Computed values

| crystal | case | theory | E_kin,⊥ of the I atom at 22.79 fs [eV] | E_kin,⊥ of the I atom at 49.19 fs [eV] | E_kin,⊥ of the I atom at 79.99 fs [eV] | E_kin,⊥ of the I atom at 123.99 fs [eV] | E_kin,⊥ of the I atom at 183.39 fs [eV] |
|---|---|---|---|---|---|---|---|
| Si(111):H (1 H per top Si) after H → I exchange at 5.2 sites/nm² | recoil ejection of I from the surface, individual trajectory of iodine recoiling perpendicularly outward from the very top of the slab, initial kinetic energy 3.7 eV, 1 I–Si bond to the surface, 0 K, 1.15 nm² cell | r2SCAN molecular dynamics | 3.02 | 2.04 | 1.18 | 0.62 | 0.39 |